DFT results

Crystal & System & Method & Distance from Fe to O (the 2 nearest O) [Å] & Stretching force constant between Fe and O (the 2 nearest O) [eV/Å²] & Distance from Fe to O (the 3rd to 6th nearest O) [Å] & Stretching force constant between Fe and O (the 3rd to 6th nearest O) [eV/Å²] \\
\hline
cassiterite (O$_2$Sn) & Fe$_{i}$, charge state +2, 4 unpaired electrons & HSE06 & 1.91 & 12.3 & 2.21 & 2.0 \\